With SCAN, we obtain for Si_{As} in LiAsF6 (space group R-3, No. 148) (1-in-4 replacement) (remark: doubtful: it includes the strain energy of another functional's geometry) a substitution energy of -2.2 eV.